Calculated properties

DFT (r2SCAN) run on AlLi₂H₅ (Cmcm, no. 63) finished: CBM effective mass = 0.58 m₀
r2SCAN+rVV10 run on C₁₈H₃₀Ag₆N₄O₁₈S₂ (P1̄, no. 2) finished: CBM effective mass = 7.80 m₀